Simulation summary

Co3InAl2 (P4/mmm) | hybrid DFT (HSE06) | density of states within about 0.2 eV of the Fermi energy: 0.249 states/eV per atom | VRH shear modulus G: 115.3 GPa | polycrystalline Young's modulus (Hill): 285.3 GPa | second-order elastic constant C11: 339.4 GPa | second-order elastic constant C12: 90.00 GPa | second-order elastic constant C13: 121.5 GPa
Ti2HfGa5 (I4mm) | DFT (PBEsol) | density: 8.058 g/cm^3 | average nearest-neighbor distance: 2.674 Å | a: 6.068 Å | c-axis length: 6.971 Å | average distance from the Ti site to its 14 nearest neighbors: 2.961 Å
cubic perovskite strontium ferrate(IV) | DFT (PBEsol) | softest optical mode frequency at q = 0 (negative if unstable): 165.5 cm⁻¹
LaNiAl4Ge2 (R-3m), +1% biaxial strain in the (0001) plane | AM05 | theoretical energy gap: 0.0 eV
B1 cadmium sulfide, uniaxially strained by +3% along [001] | hybrid DFT (HSE06) | theoretical lowest direct bandgap: 2.559 eV | strain energy: 5.042 meV per atom | uniaxial stress (tension positive): 2.535 GPa [experiment: unstrained CdS (wurtzite, P63mc): band gap = 2.42 eV (at Γ)]
BaAu2Ga2 (I4/mmm) | DFT (PBEsol) | second-order elastic constant C33: 87.55 GPa | second-order elastic constant C44: 30.93 GPa | ν_H: 0.375 | isotropic aggregate V_P: 3.126 km/s | transverse wave speed c_T in a polycrystalline solid: 1.397 km/s | Debye temperature derived from elastic moduli: 166.3 K
TiTaZn4 (P4/mmm), on the lattice of TiVZn4 | HSEsol+SOC | theoretical energy gap: 0.0 eV
BaPbO3 (barium metaplumbate) (I4/mcm), keeping the BaZrO3 lattice | hybrid DFT (HSE06) | average nearest-neighbor distance: 2.233 Å | average distance from the Pb site to its 6 nearest neighbors: 2.118 Å
Mg2SiO4 (I-42d) | hybrid DFT (HSE06) | theoretical energy gap: 6.3 eV [experiment: Mg2SiO4 (forsterite, Pnma): band gap = 8.4 eV (single crystal)]
orthorhombic silicon disulfide | DSH | theoretical lowest direct bandgap: 5.173 eV
ZnCdGa4O8 (C2/m) | HISS | effective mass of electrons: 0.28 m0
SrCaNH (R3m) | PBEsol+D3(BJ) | ΔE_f: -0.9 eV per atom
In4AlPBi4 (I-4m2) | DFT (PBEsol) | bulk modulus B_0: 41 GPa
Ti2B (R-3m) | DFT (r2SCAN) (remark: without LO-TO splitting) | highest-frequency Γ mode without LO–TO splitting: 552 cm⁻¹
ZrSn2SSe5 (P3m1) | rVV10 | VRH shear modulus G: 18.97 GPa | polycrystalline Young's modulus (Hill): 48.22 GPa | second-order elastic constant C11: 100.5 GPa | second-order elastic constant C12: 27.62 GPa | second-order elastic constant C13: 16.29 GPa
RuNiMgGa (F-43m) | PET-OMat-S (machine-learned potential) | bulk modulus B_0: 147 GPa
Ti2N (dititanium nitride) (P-3m1), under +3.6% shear between [11-20] and [1-100] | MACE-MPA-0 (machine-learned potential) (remark: without LO-TO splitting) | highest-frequency Γ mode without LO–TO splitting: 510 cm⁻¹
RhScBr6 (C2), keeping the RhAlBr6 lattice | HSE06+D3 | theoretical energy gap: 3.0 eV
Zn3CdO2S2 (C2), under biaxial strain of +3% in the (001) plane | r2SCAN+D4 (remark: doubtful) | one-third of the trace of the high-frequency dielectric tensor: 5.443 | static refractive index n(0) averaged over directions: 2.333
LuTi2AlGa3 (Fmm2) | DFT (PBEsol) | density of states within about 0.4 eV of the Fermi energy: 0.807 states/eV per atom | VRH shear modulus G: 68.86 GPa | polycrystalline Young's modulus (Hill): 170.1 GPa | Γ-point frequency of the computational cell's topmost phonon branch: 363.1 cm⁻¹ | energy of mixing ΔE_mix (reference states: LuTi2Ga4 and LuTi2Al4, both in space group I4/mmm): -2.952 meV per atom | ν_H: 0.235
Sr2AuSb (Fm-3m) | optB86b-vdW | volume: 30 Å³ per atom
ScZrTaO6 (P42nm), under biaxial strain of +1.2% in the (001) plane | DFT (PBEsol) | volume: 12 Å³ per atom
LaSi3Ge2 (Imm2) | PET-OMAD-S (machine-learned potential) | ΔE_f: -0.3 eV per atom
Ga6P3NSb2 (Cm) | hybrid DFT (HSE06) | theoretical energy gap: 0.0 eV